DFT results

At the HSE06 level, H interstitial in an amorphous In-Zn mixed oxide (In:Zn = 2:1 by moles of metal) (sample mean, EF at the conduction-band edge, referenced to ½H2) (remark: a learned potential made the glass; the activation energy is too high, to judge by measurements) shows a formation plus migration energy for long-range diffusion, from the lowest-energy site, charge state +1 of -0.20 eV.
At the HSE06 on r²SCAN geometries level, an O atom (bonded to 2 In, 1 Ga and 1 Zn; 2.64 Å from the defect) at an O vacancy holding one H (charge +1; as H on metal; the missing O was bonded to 2 In and 1 Zn; nearest metals In at 1.9 Å, Zn at 2.3 Å, In at 2.6 Å, Ga at 2.9 Å and Ga at 3.3 Å) in amorphous In-Ga-Zn-O (In:Ga:Zn = 3:2:1) (remark: such values missed their lab check; a learned potential made the glass; includes a lasting rearrangement of the glass) shows an oxygen-17 quadrupolar coupling C_Q of -3.78 MHz.
At the transition-state theory on r²SCAN+rVV10 level, the reaction [C5H7O2]* + HfCl4 → Cl* + [C5H7O2]HfCl3 at a full inhibitor layer of acetylacetone (enol) (bound by Hacac + NH2* → C5H7O2* + NH3; 3.4 per nm²), less one molecule per cell, on a-Si3N4 with an areal density of 4.3 per nm² for NH2 and 4.3 per nm² for NH (1.16 nm² surface unit cell, gas-phase pressure of 10 Pa) (remark: not checked against measurements; an unconfirmed saddle; its edge-sharing tetrahedra may be unusually reactive; one patch of a glass that a learned potential made; the separated products may be too high; the slab has a lower form; with estimated vibrations) shows a log10(net TOF / s⁻¹) at 150 °C, without competing reactions of -12.5, a log10(net TOF / s⁻¹) at 250 °C, without competing reactions of -7.8 and a log10(net TOF / s⁻¹) at 350 °C, without competing reactions of -6.4.
According to r²SCAN+rVV10, one Ta atom on free-standing monolayer 1T-PtS2 with two S vacancies, one in each face and as close as they can be (remark: not checked against measurements; may not be converged; the empty opening is metastable; a lower state that displaces an atom of the sheet isn't counted) has a permeation barrier across the sheet, referenced to the lowest-energy site of 1.71 eV.
According to RPBE on rescaled r²SCAN geometries, a freestanding 1.02-nm-thick (100)-oriented thin film of Al3Sc intermetallic (space group Pm-3m, No. 221) (conduction along [010] at 300 K, ordered array of 6 fluorine adatoms per nm² on the upper face of 5 atomic layers ending in aluminum on both sides) (remark: not checked against measurements) has a width-normalized ballistic conductance at ΔEF = -0.2 eV of 6.21 G₀/nm, a width-normalized ballistic conductance at ΔEF = -0.1 eV of 5.77 G₀/nm, a width-normalized ballistic conductance at ΔEF = +0.1 eV of 5.23 G₀/nm and a width-normalized ballistic conductance at ΔEF = +0.2 eV of 6.13 G₀/nm.
At the ωB97M-V//ωB97X-D3(BJ) level, gaseous InCl3(PMe3) (name: trichloro(trimethylphosphine)indium) shows an In 5s weight in the excess-electron MO of the relaxed anion of 42 %, a Cl 3p weight in the excess-electron MO of the relaxed anion of 33 %, an In 5p weight in the excess-electron MO of the relaxed anion of 18 %, a proportion of the added electron's orbital lying outside the occupied shells of the free atoms at the optimized anion geometry of 4 % and a r_rms of the extra electron's orbital in the relaxed anion of 2.3 Å.
At the DD-RSH-CAM level, Ta_Sb in rhombohedral Sb2Te3 (space group R-3m, No. 166) shows a nearest-neighbour Ta–Te distance, charge state +2 of 2.79 Å, a Ta displacement from the ideal lattice site, charge state +2 of 0.22 Å, a nearest-neighbour Ta–Te distance, charge state +1 of 2.80 Å and a Ta displacement from the ideal lattice site, charge state +1 of 0.20 Å.
According to LAK on r²SCAN geometries, a Ga atom (bonded to 4 O; 3.32 Å from the defect) at interstitial H (charge +1; as a hydroxyl; nearest metals Ga at 2.4 Å, In at 2.6 Å, Zn at 2.8 Å, Ga at 3.2 Å and Zn at 3.3 Å) in a-InGaZnO4 (low density, 4.75 g/cc) (remark: such values missed their lab check; a learned potential made the glass) has a ⁷¹Ga C_Q of 29.6 MHz.
At the HSE06 ΔSCF on r²SCAN+rVV10 geometries level, a Cl atom (in C3H7Cl2Si; bonded to Si; one of 2 alike) of the adsorbed product of the step O-H* + Si(nPr)Cl3 → O-Si(nPr)Cl2* + HCl on amorphous SiO2 with 4.1 OH per nm² (coverage 0.69 per nm²) (remark: not checked against measurements; one small patch, and a learned potential made the glass; the surface is metastable, as it has a lower form; the product may have lower forms) shows a core-level Cl 2p3/2 binding-energy shift (relative to Cl bonded to Si in gaseous Si(nPr)Cl3) of -0.37 eV.
According to B2GP-PLYP-D3(BJ)//ωB97X-D3(BJ), the gas-phase dissociative electron attachment e⁻ + AlCpH2 → AlH2 + Cp⁻ (remark: not checked against measurements) has a 0 K thermochemical threshold energy of 1.54 eV.
At the r²SCAN+rVV10 level, an N atom (in C6H16N, which has no bond to the surface; bonded to H and 3 C) of reacted NEt3 (turned into C6H16N (with H from the slab, with no bond to the surface)) on Ru(0001), with a full layer of H in fcc hollows (coverage 0.99 per nm²) (remark: other products may be lower) shows a bonded N–H distance of 1.05 Å, a bonded N–C distance of 1.51 Å and a height z (z = 0 at the top heavy atom of the adsorbate-free surface) of 3.5 Å.
At the ωB97M-V//r²SCAN+rVV10 level, the ligand transfer F* + BCl3 → Cl* + BFCl2, which hands Cl to a top Al atom (originally bonded to 3 O and 3 F) on fluorinated α-Al2O3(0001), with 15.3 F per nm² (1.37 nm² cell) (remark: not checked against measurements; a surface atom is also pulled from its site) shows an energy change from the separated reactants to the products as adsorbed, desorption not included of 1.66 eV.
At the transition-state theory on rev-vdW-DF2//r²SCAN+rVV10 level, the etch step *AuCl2 + *Cl → AuCl3(g) (the Au is an adatom, and takes Cl from the terrace) on Au(111) with 3.4×10¹⁴ cm⁻² Cl adsorbed on the terrace (in-plane supercell area: 1.16 nm2) (remark: not checked against measurements; the products lie above the transition state; the saddle may be that of another motion) shows a log10(k/s⁻¹) from the start of the reaction path at 25 °C of -4.5, a log10(k/s⁻¹) from the start of the reaction path at 250 °C of 2.6 and a log10(k/s⁻¹) from the start of the reaction path at 600 °C of 6.3.
At the LAK on r²SCAN geometries level, an O atom (bonded to 3 In and 1 Zn; 3.45 Å from the defect) at an O vacancy holding one H (charge +1; as H on metal; the missing O was bonded to 2 In and 2 Zn; nearest metals Zn at 2.0 Å, In at 2.1 Å, In at 2.4 Å, Zn at 2.6 Å and Zn at 3.1 Å) in amorphous In-Ga-Zn-O (In:Ga:Zn = 3:1:1) (remark: such values missed their lab check; a learned potential made the glass) shows an oxygen-17 quadrupolar coupling C_Q of 1.61 MHz.
According to r²SCAN + Boltzmann transport with a constant mean free path, BaAl2Ge2 (barium aluminum germanide) (space group I4/mmm, No. 139) (r2SCAN lattice parameters and atomic positions) (remark: this method missed its lab check) has an initial slope dρ_H/dB of the ordinary Hall resistivity for B ∥ a at 295 K (negative if electron-like) of 21.1 ×10⁻¹⁰ m³/C, an ordinary Hall coefficient R0 in the low-field limit (T = 295 K, H ∥ c, negative for electrons) of -5.31 ×10⁻¹⁰ m³/C and an orientation-averaged normal Hall coefficient at 295 K (low field, negative for n-type conduction) of 12.3 ×10⁻¹⁰ m³/C.
According to r²SCAN on HSE06 geometries, F on O's site next to interstitial F in monoclinic HfO2 (space group P21/c) (charge +1, spin 1/2, on the O site with 3 Hf at a mean 2.08 Å, about C1 symmetry, nucleus: Hf with 7 O at 2.05 to 2.24 Å, 3.06 Å from the atom with the most spin) (remark: a lower, rearranged state exists) has a net unpaired spin inside the atomic Voronoi polyhedron of -0.006 electrons.
At the r²SCAN level, an In atom (bonded to 5 O; 3.61 Å from the defect) at an O vacancy holding one H (charge -1; as H on metal; the missing O was bonded to 1 In, 1 Ga and 1 Zn; nearest metals Ga at 1.9 Å, Zn at 1.9 Å, In at 2.2 Å, In at 3.5 Å and Ga at 3.5 Å) in amorphous In-Ga-Zn-O (In:Ga:Zn = 2:1:2) (remark: such values missed their lab check, which had only other elements; a learned potential made the glass; it may ionize in a larger cell; metals trap two of the electrons, and in HSE06 such forms are almost never as stable as charge +1; the sign means little, as η is near 1) shows a nuclear quadrupole interaction constant C_Q(¹¹⁵In) of 154 MHz and an asymmetry parameter of the nuclear quadrupole interaction of 0.95.
According to ωB97M-V//ωB97X-D3(BJ), gas-phase dissociative attachment (e + Ti(OH)3 → OH⁻ + Ti(OH)2) (remark: not checked against measurements) has a 0 K thermochemical threshold energy of 3.35 eV.
According to PBEsol, Nb at the Mo Σ3 (112) symmetric tilt GB with [1-10] tilt axis (bcc) (Γ = 1/0.73 atoms/nm²) (remark: only its sign in r2SCAN was checked against measurements) has a Rice-Wang change in cleavage work per impurity atom (negative when embrittling), impurity at its minimum-energy site on either cleaved surface of -0.18 eV.
At the DD-RSH-CAM level, Hf_Ta in LiNbO3-type LiTaO3 (remark: a further charge may be stable; this method missed its lab check) shows a maximum stable charge state, q_max of 3 e and a lowest stable charge state of -1 e.
At the CCSD(T)//PBE0-D3(BJ) level, the gas-phase reaction GaH2(tBu) → GaH3 + Me2C=CH2 (remark: not checked against measurements) shows an enthalpy change of the reaction at 298 K of 84.0 kJ/mol.
At the PBE0-D3(BJ)//ωB97X-D3(BJ) level, gas-phase dissociative attachment (e + Mo(CO)3(PF3) → PF3 + Mo(CO)3⁻) (remark: not checked against measurements) shows a 0 K thermochemical threshold energy of 0.22 eV.
At the rev-vdW-DF2 level, the surface reaction cyclo[CH(SiCl2)CHCHCHCH]* → cyclo[CH(SiCl)CHCHCHCH]* + Cl* over the Si-terminated (110) plane of Mo3Si (remark: not checked against measurements) shows a reaction energy at infinite separation of the adsorbed species of 0.33 eV.
According to rev-vdW-DF2//r²SCAN+rVV10, the removal of one surface atom as SiCl(g) on OH-terminated 4H-SiC(0001) (one OH per surface Si) with 3.1 OH/nm² replaced by Cl (in-plane supercell area: 0.98 nm2) (remark: not checked against measurements; an upper bound; on the hexagonally stacked one of this polytype's two terraces; the starting surface has a lower form) has a minimum removal energy over the sites sampled, any ligands coming from the surface of 8.89 eV.
According to B2GP-PLYP-D3(BJ)//ωB97X-D3(BJ), gaseous MoCl4(NCMe)2 (name: bis(acetonitrile)tetrachloromolybdenum) (remark: not checked against measurements) has a vertical IP of 7.54 eV, an adiabatic IP of 7.12 eV, a vertical EA of 2.15 eV, an adiabatic electron affinity EA_ad of 2.47 eV and an anion VDE of 2.69 eV.
According to r²SCAN+rVV10//rev-vdW-DF2, the reaction HBr* → Br* + H* on Si-terminated C54-TiSi2(111) precovered with 8.8 Br per nm² (1.36 nm² cell) (remark: the same calculation in rev-vdW-DF2 missed its lab check on clean surfaces' barriers; the layer has a lower arrangement that the search missed; the surface itself rearranges; the layer rearranges into a higher form than its reference, and a lower one may exist; the search may have missed a lower arrangement of the layer; may include a further rebuilding of the surface; the layer is metastable; the clean surface's value is doubtful) has a ΔETS relative to the clean surface (gas-phase reference for both) of 1.14 eV.
At the HSE06 on r²SCAN+rVV10 geometries level, sphalerite-type AlN with Er occupying 8.33% of the cation sublattice (zero stress, one Al44Er4N48 special quasirandom structure (SQS)) (remark: not checked against measurements) shows a relative energy (wurtzite phase = 0) of 64.3 meV per formula unit.
At the HISS level, interstitial H near the interface of amorphous Al2O3 on amorphous In3GaZn2O8 (3.3 Å into the amorphous In3GaZn2O8 from interface 2, bonded to 1 O at charge +1, bonded to 1 In + 1 Zn at charge -1, Fermi level at the VBM of amorphous In3GaZn2O8, against H2 molecules) (remark: one site in one model; not checked against measurements) shows a ΔHf (q = +1) of -3.22 eV and a ΔHf (q = -1) of 3.26 eV.
At the r²SCAN+rVV10//rev-vdW-DF2 level, dissociation of adsorbed IrCl(CO)3 into adsorbed Ir(CO)3 and an adsorbed Cl atom on Si-terminated IrSi(011) (axes b < a < c) (remark: the same calculation in rev-vdW-DF2 missed its lab check; it probably has a faster way to split) shows an activation energy from the adsorbed reactant of 0.27 eV and a transition-state energy referenced to the vapor-phase reactant of -3.17 eV.
At the r²SCAN level, the 14 O atoms (those within 4 Å of the defect) at an O vacancy holding one H (charge +1; as H on metal; the missing O was bonded to 3 Ga; nearest metals Ga at 1.9 Å, Ga at 2.3 Å, Ga at 2.3 Å, Zn at 2.5 Å and Ga at 3.4 Å) in amorphous In-Ga-Zn-O (In:Ga:Zn = 1:2:1) (remark: not checked against measurements; a learned potential made the glass; without the cell's charged background, about 0.2 eV higher per unit of positive charge) shows an initial-state contribution to the mean oxygen 1s binding-energy shift from the same atoms in the absence of the defect of 0.09 eV.
At the PBEsol level, wurtzite-structure Al0.67Sc0.33N with 8.33% of its cation sites occupied by Y ((0001) epitaxial film, -2% biaxial strain, alloy modeled by one Al28Sc16Y4N48 SQS) (remark: the same calculation in r2SCAN+rVV10 missed its lab check) shows a thickness-mode electromechanical coupling coefficient kt² of 14.9 %.
At the r²SCAN level, an In atom (bonded to 5 O at 2.09 to 2.24 Å) in amorphous In-Ga-Zn-O (In:Ga:Zn = 2:2:1) (quenched structure 8, no defects) (remark: such values missed their lab check, which had only other elements; a learned potential made the glass) shows a nuclear quadrupole interaction constant C_Q(¹¹⁵In) of 193 MHz and an asymmetry parameter of the nuclear quadrupole interaction of 0.81.